DFT results

compound	space group	case	method	remark	E_surf [J/m^2]
Mo4Si3W	I4/mcm	(101) slab, 8.7 Å slab	HSE06	doubtful: it includes the strain energy of another functional's geometry	2.54
AsGe2Pd6	P-62m	(10-10) slab, 5.9 Å slab	rMS-RPBEl	doubtful: it includes the strain energy of another functional's geometry	1.36
Sn3Yb	Pm-3m	(111) slab, 10.7 Å slab	SevenNet-l3i5 (machine-learned potential)	-	0.33
MgIr2Sn2	P-3m1	(11-20) surface, 8.9 Å film	PET-OMat-S (machine-learned potential)	-	0.97
Bi2InS4Cl	C2/m	(010) surface, 7.8 Å film	r2SCAN+rVV10	doubtful: it includes the strain energy of another functional's geometry	0.48
MgNb2S4	Pnnm	(001) slab, 8.4 Å slab	PET-MAD-S 1.6+D3(BJ) (machine-learned potential)	-	1.81
In3La3Rh2	P-62m	(10-10) slab, 19.8 Å slab	PBEsol	-	1.08
NiPt3	R-3m	(11-20) slab, 4.1 Å slab	r2SCAN	-	2.21
Pt2RhRu3	P3m1	(11-20) slab, 8.1 Å slab	r2SCAN+D3(BJ)	-	3.44
P4Pd2Sr	I4/mmm	(100) slab, 3.4 Å slab	mBEEF	doubtful: it includes the strain energy of another functional's geometry	0.67
Ag8As	I4/mmm	(100) slab, 17.3 Å slab	MACE-MPA-0 (machine-learned potential)	-	0.80
C2Hf2N3Nb3	C2/m	(100) slab, 18.4 Å slab	optB88-vdW	doubtful: it includes the strain energy of another functional's geometry	3.91
MoNi2Zn	P4/mmm	(110) slab, 11.1 Å slab	r2SCAN	-	2.38
AlRh2Ta	I4/mmm	(100) slab, 4.0 Å slab	SevenNet-l3i5 (machine-learned potential)	-	2.05
MgNiN	P4/mmm	(110) surface, 13.2 Å film	LDA	doubtful: it includes the strain energy of another functional's geometry	1.00
CuMg3Sc4	P4/mmm	(110) slab, 4.6 Å slab	r2SCAN+D3(BJ)	doubtful: it includes the strain energy of another functional's geometry	1.30